DFT results

a learned potential, harmonic, on a structure that the potential relaxed and DFT didn't predicts that La4Ir2I3 in P-3m1 has a lowest optical phonon at Γ (negative if imaginary) by a learned potential of 18 cm⁻¹, a highest phonon at Γ without the LO shift by a learned potential of 173 cm⁻¹, a lowest phonon among the waves that double the cell (negative if imaginary) by a learned potential of 8 cm⁻¹, a most imaginary phonon (negative, or 0 if there is none) by a learned potential of 0 cm⁻¹, a top of the phonon spectrum by a learned potential of 173 cm⁻¹ and a mean phonon frequency by a learned potential of 89 cm⁻¹.